## C2H2* → 2 CH* on W(110)
RPBE//rev-vdW-DF2 results
reaction barrier measured from the adsorbed reactant: 1.09 eV
apparent activation energy relative to the gas-phase reactant: -2.75 eV

## gaseous Ga(NEt2), name: (diethylamido)gallium
ωB97M-V//ωB97X-D3(BJ) results
remark: not checked against measurements
AIE: 7.20 eV

## amorphous InGaZnO4 of low density (4.75 g/cm³), In atom (bonded to 5 O; 3.90 Å from the defect) at an O vacancy holding two H (charge +2; as one H on metal and a hydroxyl; the missing O was bonded to 2 In, 1 Ga and 1 Zn; nearest metals Zn at 2.0 Å, Ga at 2.1 Å, In at 2.6 Å, In at 2.7 Å and Ga at 3.3 Å)
r2SCAN meta-GGA results
remark: such values missed their lab check, which had only other elements; a learned potential made the glass; the sign means little, as η is near 1
quadrupole coupling constant C_Q of ¹¹⁵In: -178 MHz
electric-field-gradient (EFG) asymmetry η: 0.99

## diamond cubic Si [Fd-3m, cubic], diffusion of Si-site Bi via Si vacancies, path: the lowest for long-range travel, charge -1
r2SCAN meta-GGA results
remark: a change of spin could lower the barrier; this method missed its lab check
diffusion barrier at -1.5% volume change under isotropic (hydrostatic) strain: 1.880 eV
diffusion barrier at +1.5% volume change under isotropic (hydrostatic) strain: 2.062 eV
migration energy at -2% biaxial strain in the (001) plane for the most favorable orientation: 1.737 eV
migration energy at +2% biaxial strain in the (001) plane for the most favorable orientation: 2.079 eV
activation energy for migration in the most favorable orientation, uniaxially stressed along [110] to -1% strain: 1.901 eV
activation energy for migration in the most favorable orientation, uniaxially stressed along [110] to +1% strain: 1.936 eV

## pair of neutral Mn and Ru atoms in vacuum, lowest potential curve found, separated-atom asymptote set to zero
scalar-relativistic Hartree-Fock results
remark: not checked against measurements
interaction energy at a separation of 1.2 Å: 43.07 eV
interaction energy at a separation of 1.3 Å: 28.66 eV
interaction energy at a separation of 1.4 Å: 20.22 eV
interaction energy at a separation of 1.5 Å: 14.86 eV
interaction energy at a separation of 1.6 Å: 10.79 eV
interaction energy at a separation of 1.8 Å: 5.553 eV

## SiC [P63mc, hexagonal], single Shockley stacking fault (1SSF) (4,2) on the (0001) plane, 6H polytype, Zhdanov notation read towards the Si face, 3% tensile strain normal to the plane, work against the constant normal stress included, fault spacing 47 Å
HSE06 on r2SCAN geometries results
remark: not checked against measurements; a shift away from the gap comes only from the repetition
theoretical band-gap shrinkage: 0.170 eV
valence-band offset relative to the perfect crystal (positive when the edge is higher): -0.004 eV
E_CBM − E_CBM(perfect crystal): -0.173 eV

## Σ5 (001) twist grain boundary in fcc Cu
r2SCAN meta-GGA results
radius of the largest interstitial hole, to the nearest nucleus: 1.87 Å

## wurtzite GaN [P63mc], O on N's site next to a vacancy of Ga, charge -1, spin 1/2, about C1 symmetry, nucleus: Ga with 4 N at 1.92 to 1.96 Å, 1.92 Å from the atom with the most spin
PBEsol on HSE06 geometries results
remark: the isotropic part lacks core polarization
isotropic hf interaction constant a of ⁶⁹Ga: -76.3 MHz
axial hyperfine coupling constant b of ⁶⁹Ga (with A∥ = a + 2b): 1.31 MHz

## amorphous In-Zn mixed oxide with a molar In-to-Zn ratio of 1:1, In atom (bonded to 5 O; 2.86 Å from the defect) at interstitial H (charge -1; as a hydroxyl; nearest metals In at 2.7 Å, In at 2.7 Å, In at 2.9 Å, In at 3.1 Å and Zn at 3.1 Å)
r2SCAN meta-GGA results
remark: not checked against measurements; a learned potential made the glass; it may ionize in a larger cell; metals trap two of the electrons, and in HSE06 such forms are almost never as stable as charge +1; includes a lasting rearrangement of the glass; without the cell's charged background, about 0.2 eV higher per unit of positive charge; with the core hole its sign may differ
initial-state In 1s binding energy relative to the average for indium in the defect-free film: -0.02 eV
initial-state In 1s core-level shift (CLS) from the same atom's binding energy in the pristine structure: 0.04 eV

## clean NiAl(110), N atom (bonded to H, N and C) of intact adsorbed benzotriazole, adsorbate coverage of 1.08 per nm²
r2SCAN ΔSCF on r2SCAN+rVV10 geometries results
remark: not checked against measurements
core-level N 1s binding-energy shift (relative to N bonded to H, C and N in gaseous benzotriazole, after adding the adsorbate-free surface's work function): -1.02 eV
initial-state part of the N 1s shift (relative to N bonded to H, C and N in gaseous benzotriazole, after adding the adsorbate-free surface's work function): 1.94 eV
final-state (screening) part of the N 1s shift (relative to N bonded to H, C and N in gaseous benzotriazole, after adding the adsorbate-free surface's work function): -2.96 eV

## V_O near the interfaces of a HfO2/SiO2 bilayer on Si(001), 0.1 Å into the amorphous HfO2 from interface 2, the first interface of SiO2 with HfO2, total charge +1, reaction: H in the O vacancy → the vacancy + H on a nearby anion
HISS results
remark: one path at one site in one model; not checked against measurements
forward activation energy: 2.08 eV

## oxygen vacancy in 3:1:2 amorphous In-Ga-Zn oxide (In:Ga:Zn cation ratio), 168-atom model no. 7, E_F = E_CBM, chemical potential from ½O2
r2SCAN meta-GGA results
remark: a learned potential made the glass; not checked against measurements
ΔE_f(min) + ΔE_m(long-range) for charge state +2: 2.97 eV

## RuAl [Pm-3m], free-standing 1.12 nm thick (111) film, 13 atomic layers, both faces Al-terminated, with 6.5 H atoms/nm² adsorbed in an ordered layer on the top face, 300 K, current along [10-1]
r2SCAN meta-GGA results
remark: not checked against measurements
ballistic conductance per unit width for a Fermi level shift of -0.2 eV: 13.0 G₀/nm
ballistic conductance per unit width for a Fermi level shift of -0.1 eV: 12.3 G₀/nm
ballistic conductance per unit width for a Fermi level shift of +0.1 eV: 10.3 G₀/nm
ballistic conductance per unit width for a Fermi level shift of +0.2 eV: 9.22 G₀/nm

## α-Al2O3 [R-3c], Si on Al's site next to a vacancy of O, in its lowest form at each charge
HSE06 hybrid DFT results
remark: the supercell may bias an open shell's anisotropy; not checked against measurements
strain derivative of the defect formation energy, dE_f/dε, for biaxial tension in the (001) plane, q = -2, E_F at the VBM: -540 meV/%
minimum ∂E_form/∂ε over orientations, uniaxial tension along [100] with lateral relaxation, charge state -2, Fermi level at E_v: -259 meV/%
max. dE_f/dε over orientations (uniaxial stress ∥ [100], tensile ε > 0, q = -2, E_F = E_VBM): -81 meV/%

## a regular Zn-O bond near the interface of amorphous SiO2 on amorphous InGaZnO4, 0.6 Å into the amorphous SiO2 from interface 1, total charge 0, reaction: Zn-O + HF → Zn-F + H-O
RPBE results
remark: one path at one site in one model; not checked against measurements
reaction energy: 1.58 eV

## WSi2 [I4/mmm, tetragonal], Ta diffusing by the vacancy mechanism, W-site substitutional–vacancy pair, vacancy also on the W site
r2SCAN meta-GGA results
remark: this method missed its lab check; may not be converged with the cell's size; a structure wasn't relaxed in its final electronic state; an upper bound
activation energy for diffusion with a frozen-in vacancy concentration: 7.18 eV

## TiN(111), with a full layer of O in the places of the next N, and H on one O in three, reaction O-H* + HfCl4 → O-HfCl3* + HCl, 0.93 nm² cell, gas at 10 Pa
transition-state theory on r2SCAN+rVV10 results
remark: not checked against measurements; other bonds change too
activation energy from the local Arrhenius slope for gaseous product desorption at 250 °C: 0.18 eV
log10 of the pre-exponential of the product desorption step in s⁻¹ at 250 °C: 14.4
log10 of the desorption rate constant of the gaseous product in s⁻¹ at 250 °C: 12.6

## the gas-phase dissociation SiMe2(NEtMe) → SiMe(NEtMe) + CH3
r2SCAN-D4//ωB97X-D3(BJ) results
remark: not checked against measurements
energy required to break the bond at T = 0 K: 2.12 eV

## wurtzite ZnO [P63mc, hexagonal], Ca-on-Zn substitution complexed with a Zn vacancy, lowest-energy structure on the migration pathway
DFT (PBEsol) results
remark: a rival form or path lies close; not checked against measurements
V_rel (q = -2, E_F = VBM): 5.4 Å3
V_rel (q = -2, E_F = CBM): 2.3 Å3

## native copper oxide, modeled as Cu2O(100) with 5.6 bridging OH groups per nm², versus amorphous SiO2 with 4.1 OH groups per nm², initial uptake of HfCl4 after the inhibitor butanethiol (100 Pa; a full layer wherever it stays), precursor pressure at the surface 10 Pa
transition-state theory on optB88-vdW//r2SCAN+rVV10 (no better than guessing on published processes) results
remark: r2SCAN+rVV10 missed its lab check on sticking probabilities; first steps on ideal surfaces, not a film's selectivity; one patch of a glass that a learned potential made; the limits are for a further step that takes 1 s or no time; the slab has a lower form; this approach missed its lab check on selectivity; uptake on oxidised Cu may be too low
lower limit of log10(uptake rate on oxidized Cu / uptake rate on SiO2) at 150 °C: -50.5
lower limit of log10(uptake rate on oxidized Cu / uptake rate on SiO2) at 250 °C: -41.6
lower limit of log10(uptake rate on oxidized Cu / uptake rate on SiO2) at 350 °C: -35.5
upper estimate of the log10 relative uptake rate, surface-oxidized Cu versus SiO2, at 150 °C: -48.4
upper estimate of the log10 relative uptake rate, surface-oxidized Cu versus SiO2, at 250 °C: -39.9
upper estimate of the log10 relative uptake rate, surface-oxidized Cu versus SiO2, at 350 °C: -34.1

## pair of neutral Cu and Ir atoms in vacuum, lowest potential curve found, separated-atom asymptote set to zero
scalar-relativistic Hartree-Fock results
remark: not checked against measurements
interaction energy at a separation of 0.8 Å: 435.3 eV
interaction energy at a separation of 0.9 Å: 259.1 eV

## wurtzite AlN co-doped with Ga (8.33% of cation sites) and Gd (8.33% of cation sites), fully relaxed, single Al40Ga4Gd4N48 SQS
r2SCAN+rVV10 results
static dielectric constant perpendicular to c at fixed strain: 8.79
static dielectric constant parallel to c at constant strain, ε_∥^S: 10.24

## TiC(100)-supported Rh_2 cluster (bare support), best structure from the search, no reaction with the substrate
DFT (PBEsol) results
remark: the same calculation in r2SCAN+rVV10 missed its lab check
cluster binding energy per atom vs. separated adatoms on the surface (positive = bound): 0.40 eV
E_detach (one atom to an isolated adatom): 0.80 eV
energy per atom relative to the bulk metal: 1.21 eV
per-atom atomization energy of the supported cluster, to free atoms and the bare surface: 5.47 eV

## clean Mo(110) surface, trimethylindium adsorbed on a full inhibitor layer of aniline (bound by aniline → C6H6N* + ½ H2; 2.6 per nm²), 1.54 nm² surface unit cell
transition-state theory on rev-vdW-DF2//r2SCAN+rVV10 results
remark: not checked against measurements; its electronic state is in doubt; with estimated vibrations
Arrhenius activation energy of molecular desorption at 250 °C: 0.55 eV
lg(k_des/s⁻¹), molecular desorption, T = 150 °C: 9.7
lg(k_des/s⁻¹), molecular desorption, T = 250 °C: 11.0
lg(k_des/s⁻¹), molecular desorption, T = 350 °C: 11.9